Calculated properties

1. hexagonal Re (space group P6₃/mmc, no. 194), decohesion between adjacent (0001) planes, cut across the 2.23 Å interlayer gap: r²SCAN (remark: in r2SCAN the structure is unstable, or nearly so, even before it's strained) density of broken bonds 45.6 per nm², longitudinal elastic stiffness along the plane's normal 707 GPa